DFT results

NbW5Mo2 (space group P42/mmc) / PET-OMat-S (machine-learned potential) / bulk modulus B0: 268 GPa
scandium iron germanide (ScFeGe) (space group I4/mmm, no. 139), spin-unpolarized / SOGGA11 / calculated band gap: 0.0 eV
barium calcium sulfide (BaCa3S4) (space group Cmmm, no. 65) / r2SCAN / ρ: 3.116 g cm⁻³ / average nearest-neighbour interatomic distance: 2.897 Å / lattice parameter along the a axis: 8.366 Å / b: 11.80 Å / c-axis length: 4.164 Å / average Ca-site bond length (6 nearest neighbors): 2.916 Å
Sc-Ni-Ru compound Sc6Ni2Ru3 (space group Immm, no. 71) / r2SCAN / ρ: 6.030 g cm⁻³ / average nearest-neighbour interatomic distance: 2.715 Å / lattice parameter along the a axis: 4.509 Å / b: 6.249 Å / c-axis length: 13.49 Å / average Ni-site bond length (8 nearest neighbors): 2.750 Å